Computed values

crystal; space group; functional; bulk modulus K [GPa]
Sr2CdI6; P-31m, no. 162; LDA; 14
ZrNbAlGa3; R3m, no. 160; PET-MAD-S 1.6 (machine-learned potential); 127